Computed values

r2SCAN+rVV10 run on C8H15N3O3S (space group P-1) finished: mh* (8° from c) = 16 m_e, valence-band hole effective mass at an angle of 15° to the reciprocal axis a* = 36 m_e
r2SCAN meta-GGA run on Ho3Ir3Ga8 (space group Immm) (remark: metallic, and in good metals electrons carry most of the heat) finished: Pugh's ratio B/G = 1.86, longitudinal speed of sound = 4.21 km s⁻¹, S-wave velocity VS = 2.36 km s⁻¹, vm = 2.62 km s⁻¹, Debye temperature θD = 300 K, κL,min = 0.73 W m⁻¹ K⁻¹
r2SCAN meta-GGA run on quaternary Heusler TaFeCoAl finished: bulk elastic modulus = 195 GPa
r2SCAN meta-GGA run on Sc4Sb2AsS (space group P2/m) finished: density of states at the Fermi energy including spin-orbit interaction = 0.30 per eV per atom
r2SCAN+SOC run on RbNb3O8 (space group Pmmn) finished: spin splitting of the valence band = 0.00 meV, α (VB spin splitting) = 0.00 eV Å, conduction-band spin splitting = 0.00 meV, linear spin-splitting coefficient of the conduction band = 0.00 eV Å
r2SCAN meta-GGA run on Rh3In2Se2 (space group R-3m) finished: L* (CIELAB colour) = 73, CIELAB a* (+ red, − green) = -2, yellowness (b*) = 5, C* value in CIELAB color space = 5
r2SCAN+rVV10 shifted to the HSE06 gap run on C20H22Mo2N2O8 (space group P-1) finished: n∞ = 2.08, ε∞ = 4.32, n(589 nm) = 2.01, birefringence in the long-wavelength limit = 0.797, Δn at 589 nm = 0.559, direct absorption edge (α = 1 μm⁻¹) = 1.24 eV
r2SCAN meta-GGA run on Pd12Zn3In (space group P4/mmm) finished: Pd-4d N(EF) per eV per Pd atom = 1.01, Zn-3d N(EF) per eV per Zn atom = 0.019, In-5s N(EF) per eV per In atom = 0.20, In-5p N(EF) per eV per In atom = 0.17